Computed values

crystal & symmetry & method & result \\
\hline
hexagonal BaSn$_{3}$ intermetallic & #194 & r²SCAN & phonon-limited resistivity at 300 K along the best direction 18.27 μΩ cm; ratio of the highest to the lowest resistivity by direction 6.17; phonon-limited resistivity at 77 K by Ziman's formula in r2SCAN 9.43 μΩ cm; rise of the phonon-limited resistivity with temperature at 300 K in r2SCAN 0.339 % per K; Drude lifetime of the electrons at 300 K in r2SCAN 4.3 fs; plasma energy in r2SCAN 5.24 eV \\
cubic LiPtIn$_{2}$ intermetallic & #225 & PBEsol & phonon-limited resistivity at 300 K along the best direction 10.82 μΩ cm; ratio of the highest to the lowest resistivity by direction 1.00; phonon-limited resistivity at 77 K by Ziman's formula 2.31 μΩ cm; rise of the phonon-limited resistivity with temperature at 300 K 0.35 % per K; Drude lifetime of the electrons at 300 K 9.2 fs; plasma energy in PBEsol 7.02 eV \\